DFT results

With r2SCAN with HSE06 band edges, we obtain for S-site Br (Br_S) in RuSbS (space group #14) (in the growth that favours it most) a defect formation energy with EF halfway between the VBM and CBM of 1.69 eV.
Calculations on an O monovacancy (V_O) in Ba4Hf3O10 (space group #139) (site 4e at 0 0 0.07, in the growth that favours it most) with r2SCAN with HSE06 band edges (remark: further charges may be stable) yield a defect formation energy with EF halfway between the VBM and CBM of -1.04 eV.
Calculations on O-site F (F_O) in Sr2Bi2O2S3 (space group #12) (in the growth that favours it most) with r2SCAN with HSE06 band edges yield a defect formation energy with EF halfway between the VBM and CBM of 0.52 eV.
Calculations on O-site F (F_O) in NaRhZrO4 (space group #74) (site 8i at 0.21 0.25 0.0, in the growth that favours it most) with r2SCAN with HSE06 band edges (remark: further charges may be stable) yield a defect formation energy with EF halfway between the VBM and CBM of 1.51 eV.
With r2SCAN with HSE06 band edges, we obtain for O-site Cl (Cl_O) in tetragonal scheelite BiVO4 (in the growth that favours it most) a defect formation energy with EF halfway between the VBM and CBM of 1.08 eV.
With r2SCAN+rVV10 with HSE06 band edges, we obtain for an O antisite on the Cl site (O_Cl) in tetragonal BiOCl (space group #129) (in the growth that favours it most) a defect formation energy with EF halfway between the VBM and CBM of 1.05 eV.
Calculations on Te on Sb's site in CaSb10O10S6 (space group C2/c) (site 8f at 0.23 0.41 0.13, in the growth that favours it most) with r2SCAN with HSE06 band edges (remark: The perfect crystal gains by a distortion that a defect or a carrier set off in another calculation, so it is probably unstable at 0 K, and these numbers are for the undistorted form) yield a defect formation energy with EF halfway between the VBM and CBM of 0.89 eV.
With r2SCAN with HSE06 band edges, we obtain for As on Zr's site in ZrO2 (space group Pca21) (in the growth that favours it most) a defect formation energy with EF halfway between the VBM and CBM of 1.17 eV.
With r2SCAN with HSE06 band edges, we obtain for O-site F (F_O) in Ca2Mg(PO4)2·2H2O (space group #2) (site 2i at 0.07 0.95 0.28, in the growth that favours it most) a defect formation energy with EF halfway between the VBM and CBM of 1.78 eV.
With r2SCAN with HSE06 band edges, we obtain for S-site F (F_S) in shandite-type Co3InSnS2 (in the growth that favours it most) (remark: further charges may be stable) a defect formation energy with EF halfway between the VBM and CBM of 1.76 eV.
Calculations on a Ga antisite on the Bi site (Ga_Bi) in Ca2BiGaO6 (space group #14) (in equilibrium with the phases into which the crystal would decompose) with r2SCAN with HSE06 band edges yield a defect formation energy with EF halfway between the VBM and CBM of 2.07 eV.
With r2SCAN with HSE06 band edges, we obtain for a Cu monovacancy (V_Cu) in SrCuAs (space group #194) (in the growth that favours it most) a defect formation energy with EF halfway between the VBM and CBM of -0.30 eV.